DFT results

AgBaSF (#129) by HSE -> energy of formation -2.19 eV per atom
NiRhCl6 (P312) by r2SCAN+U -> volume 22.8 Å³ per atom
LuLiSiO4 (#60) by an optimally tuned hybrid with spin-orbit coupling -> theoretical band gap 8.50 eV
TlK6P3 (#1) by r2SCAN+rVV10 -> energy of formation -0.38 eV per atom